compound  space group  case  theory  remark  result
SnSi4C(1 0 0) surface  No. 44  slab thickness = 7.1 Å  PBEsol+D3  -  density of states N(E) averaged over approximately EF ± 0.2 eV 0.290 states/eV per atom
CaLa4N4(0 0 1) surface  No. 87  slab thickness = 5.3 Å  AM05  -  density of states N(E) averaged over approximately EF ± 0.2 eV 0.455 states/eV per atom
Y3MnAl3Si2(10-10) surface  No. 189  slab thickness = 11.8 Å  GGA-PBEsol  not the ground state  density of states N(E) averaged over approximately EF ± 0.2 eV 0.621 states/eV per atom; electron spin polarization in an energy window around EF -44.81 %; max. atomic spin moment ms 2.419 Bohr magnetons
NbWMo  C2/m  (001) surface, 9.0 Å film  r2SCAN+SOC  -  density of states N(E) averaged over approximately EF ± 0.2 eV 0.740 states/eV per atom
TiFeSi(0 1 0) surface  No. 62  slab thickness = 9.7 Å  DFT-LDA  -  density of states N(E) averaged over approximately EF ± 0.2 eV 0.872 states/eV per atom; electron spin polarization in an energy window around EF -2.31 %; max. atomic spin moment ms 0.683 Bohr magnetons
VPt2SSe5  No. 8  -  DFT-LDA  -  density of states N(E) averaged over approximately EF ± 0.2 eV 0.326 states/eV per atom; electron spin polarization in an energy window around EF 79.02 %; max. atomic spin moment ms 1.153 Bohr magnetons
V2GaC  P63/mmc  -  HISS  -  density of states N(E) averaged over approximately EF ± 0.2 eV 0.431 states/eV per atom
Y2IrNi(1 1 0) surface  No. 225  slab thickness = 11.9 Å  GGA-PBEsol  -  density of states N(E) averaged over approximately EF ± 0.2 eV 0.565 states/eV per atom
TaNiGe  Pnma  (001) surface, 3.6 Å film  HSE  -  density of states N(E) averaged over approximately EF ± 0.2 eV 0.499 states/eV per atom
Co2Ni3Cu2  No. 107  -  r²SCAN  -  density of states N(E) averaged over approximately EF ± 0.2 eV 0.708 states/eV per atom; electron spin polarization in an energy window around EF -60.68 %; max. atomic spin moment ms 1.982 Bohr magnetons
CoPtNiSi3  R3m  (11-20) surface, 3.7 Å film  optB88-vdW  doubtful: the cells may differ in a second way, such as a distortion that only some of them made, so their differences needn't come from the stated change  density of states N(E) averaged over approximately EF ± 0.2 eV 0.696 states/eV per atom
ScTiSi(0 0 1) surface  No. 129  slab thickness = 21.5 Å  GGA-PBEsol  -  density of states N(E) averaged over approximately EF ± 0.2 eV 0.851 states/eV per atom
LuRhSn(10-10) surface  No. 189  slab thickness = 13.0 Å  HSE  doubtful  density of states N(E) averaged over approximately EF ± 0.2 eV 0.510 states/eV per atom
CoNiSi2  No. 4  -  GGA-PBEsol  -  density of states N(E) averaged over approximately EF ± 0.2 eV 0.407 states/eV per atom
Hf5MnRh4(1 0 1) surface  No. 123  slab thickness = 9.4 Å  r2SCAN+rVV10  doubtful  density of states N(E) averaged over approximately EF ± 0.2 eV 0.848 states/eV per atom
LaYGeSe(11-20) surface  No. 160  slab thickness = 8.4 Å  GGA-PBEsol  -  density of states N(E) averaged over approximately EF ± 0.2 eV 0.576 states/eV per atom
VRu3  -  film, in (111) orientation,, thickness t ≈ 9 Å  MS-B86bl  -  density of states N(E) averaged over approximately EF ± 0.2 eV 0.954 states/eV per atom
Y3PSe2  -  film, in (10-10) orientation,, thickness ≈ 14 Å, indexed as {211} in the underlying cubic cell, In substituted for the outermost Y  MS-B86bl  -  density of states N(E) averaged over approximately EF ± 0.2 eV 0.207 states/eV per atom
Fe5Co4  No. 139  -  GGA-PBEsol  -  density of states N(E) averaged over approximately EF ± 0.2 eV 0.715 states/eV per atom; electron spin polarization in an energy window around EF -53.96 %; shear modulus (VRH average) 106.2 GPa; polycrystalline Young's modulus (Hill) 274.2 GPa; c11 306.4 GPa; c12 173.2 GPa
HfPd5In4(1 1 0) surface  No. 123  slab thickness = 7.0 Å  r2SCAN+SOC  doubtful  density of states N(E) averaged over approximately EF ± 0.2 eV 0.524 states/eV per atom
Rh3In(1 0 0) surface  No. 59  slab thickness = 6.8 Å  HSE  -  density of states N(E) averaged over approximately EF ± 0.2 eV 0.818 states/eV per atom
Li2NiIn  No. 216  -  r2SCAN+rVV10  -  density of states N(E) averaged over approximately EF ± 0.2 eV 0.450 states/eV per atom; average vF 7.050 10⁵ m/s
ZrPd2Zn2  -  film, in (100) orientation,, ~11 Å thick, indexed on the ordered crystal's axes  HSE  -  density of states N(E) averaged over approximately EF ± 0.2 eV 0.540 states/eV per atom
Nb2Co7  -  film, in (001) orientation,, thickness t ≈ 12 Å  HSE  -  density of states N(E) averaged over approximately EF ± 0.2 eV 0.368 states/eV per atom; electron spin polarization in an energy window around EF 3.52 %; max. atomic spin moment ms 1.950 Bohr magnetons
VAu8(0 0 1) surface  No. 139  slab thickness = 8.0 Å  GGA-PBEsol  not the ground state  density of states N(E) averaged over approximately EF ± 0.2 eV 0.849 states/eV per atom; electron spin polarization in an energy window around EF 53.97 %; max. atomic spin moment ms 2.651 Bohr magnetons
Ta3NbV  No. 12  -  GGA-PBEsol  -  density of states N(E) averaged over approximately EF ± 0.2 eV 1.422 states/eV per atom
Sc3Co2Zn  No. 123  -  GGA-PBEsol  -  density of states N(E) averaged over approximately EF ± 0.2 eV 0.580 states/eV per atom; shear modulus (VRH average) 51.81 GPa; polycrystalline Young's modulus (Hill) 134.2 GPa; c11 183.6 GPa; c12 73.87 GPa; c13 78.98 GPa
WRuNiSi3(11-20) surface  No. 160  slab thickness = 5.8 Å  DFT-LDA  -  density of states N(E) averaged over approximately EF ± 0.2 eV 0.755 states/eV per atom
L21 MnCu2Al(1 1 0) surface  -  slab thickness = 6.2 Å  GGA-PBEsol  -  density of states N(E) averaged over approximately EF ± 0.2 eV 0.536 states/eV per atom; max. atomic spin moment ms 3.680 Bohr magnetons
Pt2ZnGe2  No. 164  -  DFT-LDA  -  density of states N(E) averaged over approximately EF ± 0.2 eV 0.419 states/eV per atom
Ti3Ru4Al(1 0 0) surface  No. 139  slab thickness = 4.3 Å  r²SCAN  -  density of states N(E) averaged over approximately EF ± 0.2 eV 0.832 states/eV per atom
ZrNbTe4  No. 12  two-dimensional structure, 2L  r2SCAN+D3(BJ)  -  density of states N(E) averaged over approximately EF ± 0.2 eV 0.545 states/eV per atom